Calculated properties

r2SCAN+SOC run on ScIrGa₂ (#11) finished: E_form = -0.8 eV per atom